Simulation summary

With r2SCAN, we obtain for the (10-11) facet of BaNi2Ga [R-3m] (terminated by Ga over Ni) an E_vac − EF of 3.9 eV. Calculations on the (0001) surface of Ba3Sc2TaO9 [P-3m1] (ending in half a plane of Sc over Ba) with r2SCAN yield an E_vac − EF of 3.5 eV. With r2SCAN, we obtain for the (01-12) facet of Zr2NiAl3 [R-3m] (terminated by half a layer of Zr over NiAl) an E_vac − EF of 3.7 eV. Calculations on the (101) facet of Eu5Sn3H [I4/mcm] (terminated by half a layer of Eu over half a layer of SnH, half a layer of Eu, Sn and Eu) with r2SCAN yield an E_vac − EF of 3.0 eV. With r2SCAN, we obtain for the (010) facet of LaNi [Cmcm] (terminated by La over Ni) an E_vac − EF of 2.3 eV. With r2SCAN, we obtain for the (110) surface of Co4N [Pm-3m] (ending in Co2N over 2 Co) an E_vac − EF of 4.5 eV. With r2SCAN, we obtain for the (11-20) facet of Zr6CuTe2 [P-62m] (terminated by Zr over 2 Zr) an E_vac − EF of 3.7 eV. With r2SCAN, we obtain for the (111) facet of CsCl-type LaZn (terminated by La over Zn) an E_vac − EF of 2.4 eV. With r2SCAN, we obtain for the (10-10) facet of NbC [P63/mmc] (terminated by 0.5 Nb (out of NbC) over C (out of NbC), Nb (out of NbC), Nb0.5C (out of NbC) and NbC) an E_vac − EF of 3.6 eV. As measured, NbC (Fm-3m) has a work function of 3.8 eV. With r2SCAN, we obtain for the (10-10) facet of HfNiGa [P-62m] (terminated by Ga over Ni) an E_vac − EF of 4.8 eV. With r2SCAN, we obtain for the (11-21) facet of GdRh3B2 [P6/mmm] (terminated by half a layer of Rh over GdRh2B2) an E_vac − EF of 4.1 eV. Calculations on the (100) facet of Sc4Pd3Zn [P4/mmm] (terminated by Pd3Zn over 4 Sc) with r2SCAN yield an E_vac − EF of 4.3 eV. With r2SCAN, we obtain for the (10-11) facet of chi-WCo3 (terminated by WCo over 2 Co) an E_vac − EF of 4.3 eV. Calculations on the (0001) surface of LaZrNi2Ge2 [P-3m1] (ending in La over Ge) with r2SCAN yield an E_vac − EF of 3.3 eV. Calculations on the (111) facet of δ-NiIn [Pm-3m] (terminated by half a layer of Ni over In) with r2SCAN yield an E_vac − EF of 4.5 eV. With r2SCAN, we obtain for the (001) facet of NdNi4Si [Cmmm] (terminated by Ni2Si over NdNi2) an E_vac − EF of 5.0 eV. With r2SCAN+rVV10, we obtain for the (100) facet of La6P3SeS2 [C2/m] (terminated by La2PS over La2PSe) an E_vac − EF of 2.5 eV. With r2SCAN, we obtain for the (001) facet of TaAgAu [P4/nmm] (terminated by Ag over Au) an E_vac − EF of 4.1 eV. Calculations on the (0001) facet of DyZn5 [P6/mmm] (terminated by 3 Zn over DyZn2) with r2SCAN yield an E_vac − EF of 4.8 eV. Calculations on the (101) facet of CrO2 [Pnma] (terminated by O over O and CrO) with r2SCAN yield an E_vac − EF of 6.4 eV. With r2SCAN, we obtain for the (001) facet of CoAl6 [Cmcm] (terminated by 2 Al over Al) an E_vac − EF of 4.3 eV. With r2SCAN, we obtain for the (001) facet of Ta4Mn3Fe [Pmmm] (terminated by TaMn over TaMn and TaMn) an E_vac − EF of 4.8 eV. Calculations on the (011) surface of Co2As [Amm2] (ending in Co over As, Co and Co) with r2SCAN yield an E_vac − EF of 4.5 eV. Calculations on the (110) facet of TmPdGa2 [Cmcm] (terminated by 2 Ga over Pd) with r2SCAN yield an E_vac − EF of 4.6 eV. Calculations on the (0001) facet of Sc4As3Te [P63/mmc] (terminated by half a layer of Te over Sc) with r2SCAN yield an E_vac − EF of 4.5 eV. With r2SCAN+rVV10, we obtain for the (0001) facet of Ba2Ni2Rh [R-3m] (terminated by Ba over Ni) an E_vac − EF of 2.8 eV. Calculations on the (10-10) facet of Nb3Te4 [P63/m] (terminated by Te over 2 Te) with r2SCAN+rVV10 yield an E_vac − EF of 4.7 eV. Calculations on the (011) facet of PrYbSe3 [Cmcm] (terminated by Se over Se, Se and Pr2Yb2) with r2SCAN+rVV10 yield an E_vac − EF of 6.1 eV. Calculations on the (101) facet of Sr3Nb2O7 [I4/mmm] (terminated by Sr over O, Sr and O) with r2SCAN yield an E_vac − EF of 2.3 eV. With r2SCAN, we obtain for the (101) facet of YbPdGa [Pnma] (terminated by PdGa over Ga) an E_vac − EF of 4.0 eV. Calculations on the (111) surface of rock-salt HfN [Fm-3m] (ending in half a plane of Hf over N) with r2SCAN yield an E_vac − EF of 4.2 eV. In the lab, HfN (Fm-3m) shows a work function of 3.7 eV. Calculations on the (100) facet of TbNi4Au [F-43m] (terminated by 2 Ni over Tb) with r2SCAN yield an E_vac − EF of 4.3 eV.